Computed values

According to r2SCAN, Ga2Zn2YSr(11-20) surface (#164) (4.4 Å film) has a γ_surf of 1.13 J m-2.

At the r2SCAN level, NbTiSb(1 0 0) surface (#129) (8.8 Å film) shows a DOS within ~0.2 eV of EF of 0.893 states/eV per atom.

At the HSE06 level, a Si atom occupying an Al lattice site (Si_Al) (site 1 of 3) in Al4Au3MgSr2 (#21) (1 in 12) shows a substitution energy of 0.48 eV.

According to PBEsol+D3(BJ), B3N2P(1 0 0) surface (#119) (6.9 Å film) has a work function φ of 4.66 eV.

At the HISS level, a neutral C-on-Cu antisite defect (C_Cu) in Cu2PtC6N8H6 (#164) (69-atom cell) shows a computed widest gap in the density of states around EF of 4.040 eV, a computed energy gap between occupied and unoccupied states of 4.040 eV, a net magnetic moment of the simulation cell (spin only) of 1 Bohr magnetons and a largest single-site spin moment (m_max) of 0.672 Bohr magnetons.

At the rVV10 level, a neutral Mo-on-Te antisite defect (Mo_Te) (site 2 of 4) in MoTiW2Te8 (#187) (36-atom cell, from the pure elements) shows a formation energy of 3.35 eV.

According to HSE06, β-NiUO4 has a computed widest gap in the density of states around EF of 2.911 eV, a computed energy gap between occupied and unoccupied states of 2.911 eV and a largest single-site spin moment (m_max) of 1.707 Bohr magnetons.

According to LDA+SOC, Ni3Pd (#166) has a DOS within ~0.2 eV of EF of 1.722 states/eV per atom, a largest single-site spin moment (m_max) of 0.651 Bohr magnetons and a largest absolute orbital contribution to an atom's magnetic moment of 0.055 Bohr magnetons.

According to PBEsol, a neutral vacant Se site (Va_Se) (3-fold site) in MnCuSrSe3 (#63) (36-atom cell, from the pure elements) has a formation energy of 1.39 eV.

According to r2SCAN, Ni3La2Si2(0 0 1) surface (#12) (5.9 Å film) has a work function φ of 3.61 eV.

At the r2SCAN level, Ga4Ir5Nb (#123) shows a DOS within ~0.2 eV of EF of 0.258 states/eV per atom.

According to LDA, Bi substituting for Sn (12-fold site) in Pt5Sn2 (P4/mmm) (25% Bi) has a DOS within ~0.4 eV of EF of 0.381 states/eV per atom.

At the r2SCAN level, a neutral Ca-on-Mg antisite (next to 2 Ca, 3 In and 5 Mg) in Ca3Mg7In4 (P-1) (28-atom cell) shows a DOS within ~0.4 eV of EF of 0.463 states/eV per atom.

According to LDA, a Na atom occupying a Bi lattice site (Na_Bi) (site 2 of 2) in Bi2SrO4 (#12) (1 in 8) (remark: doubtful: the moment doesn't fit the electron count, so bands are partly filled on this k-mesh) has a net magnetic moment of the simulation cell (spin only) of 1.333 Bohr magnetons and a largest single-site spin moment (m_max) of 0.793 Bohr magnetons.

At the optPBE-vdW level, a Fe atom occupying a Cu lattice site (Fe_Cu) in delafossite CuLaO2 (1 in 8) shows a net magnetic moment of the simulation cell (spin only) of 3.002 Bohr magnetons and a largest single-site spin moment (m_max) of 2.865 Bohr magnetons.

According to r2SCAN, a neutral H interstitial defect (H_i) in In4AuTi5 (#123) (40-atom cell) has a maximum host-atom displacement Δr_max of 0.150 Å.